Q: What does HSE06 give for Mg2Pt6B (space group Fm-3m)?
A: The Poisson's ratio (Hill average) is 0.361, the longitudinal speed of sound in a polycrystal is 4.285 km/s, the transverse speed of sound in a polycrystal is 1.998 km/s and the elastic Debye temperature is 274.2 K.